monoclinic K2MnP2S6 (space group P2_1/c, no. 14) / r2SCAN+rVV10 / electron mass (at 13° from [10−1]): 5.0 m_e / electron mass (along b): 6.2 m_e / electron mass (at 8° from [101]): 17 m_e
orthorhombic Ba4PHS2 (space group Imma, no. 74) / r2SCAN+rVV10 / electron mass (along b): 0.49 m_e / electron mass (along a): 0.51 m_e / electron mass (along c): 0.81 m_e
monoclinic Rb3Ce2BiTe6 (space group C2/m, no. 12) / r2SCAN+rVV10 / electron mass (along b): 30 m_e / electron mass (along a): 31 m_e
orthorhombic Rb2TiSeS2 (space group Cmcm, no. 63) / r2SCAN+rVV10 / electron mass (along c): 0.37 m_e / electron mass (along a): 15 m_e / electron mass (along b): 20 m_e
K2GeF6 (space group P63mc) / r2SCAN meta-GGA / electron mass (in the ab plane): 0.65 m_e / electron mass (along c): 0.70 m_e
RuAs4 (space group P21/c) / r2SCAN meta-GGA / electron mass (along b): 0.28 m_e / electron mass (along a): 0.58 m_e / electron mass (normal to the ab plane): 1.9 m_e
triclinic C17H10Br2O4S (space group P-1, no. 2) / r2SCAN+rVV10 / electron mass (at 7° from [10−1]): 4.0 m_e / electron mass (at 21° from [1−11]): 8.1 m_e / electron mass (at 24° from [111]): 21 m_e
trigonal RbTlRhCl6 (space group P312, no. 149) / r2SCAN+rVV10 / electron mass (in the ab plane): 36 m_e
monoclinic SrB2O2(OH)4 (space group C2/c, no. 15) / r2SCAN meta-GGA / electron mass (at 15° from a): 0.53 m_e / electron mass (along b): 0.56 m_e / electron mass (at 15° from the normal to the ab plane): 0.59 m_e
PbFCl-type barium fluoride chloride / r2SCAN meta-GGA / electron mass (in the ab plane): 0.47 m_e / electron mass (along c): 0.93 m_e
triclinic Ag3(CO3)2 (space group P-1, no. 2) / r2SCAN+rVV10 / electron mass (at 3° from [111]): 0.44 m_e / electron mass (at 32° from [110]): 8.0 m_e / electron mass (at 12° from [1−10]): 21 m_e
monoclinic BaCdSn2F8 (space group P2/m, no. 10) / r2SCAN+rVV10 / electron mass (along c): 0.42 m_e / electron mass (along b): 1.3 m_e / electron mass (along a): 2.4 m_e